Simulation summary

[HSE06] YAP (AlO₃Y), neutral O vacancy defect (Vac_O), O-rich: formation enthalpy = 6.8 eV
[r2SCAN] PrScO3 (space group Pnma), neutral O vacancy, O-rich: formation enthalpy = 6.8 eV
[r2SCAN] LiTi3N4 (space group Cmmm), neutral N vacancy, N-rich: formation enthalpy = 2.6 eV
[r2SCAN] Cd₂CuGaS₄ (space group I4̄, tetragonal), neutral S vacancy defect (Vac_S), S-rich: formation enthalpy = 2.9 eV
[r2SCAN] B₂O₆SrZr (space group R3̄, rhombohedral), neutral B vacancy defect (Vac_B), B-rich: formation enthalpy = 9.7 eV
[r2SCAN] Cd3In2Se6 (space group R3), neutral Se vacancy, Se-rich: formation enthalpy = 1.8 eV
[r2SCAN+rVV10] BaLaCuTe3 (space group Pnma), neutral Te vacancy, Te-rich: formation enthalpy = 3.7 eV
[r2SCAN+rVV10] Pb2Bi2Te5 (space group P-3m1), neutral Te vacancy, Te-rich: formation enthalpy = 2.0 eV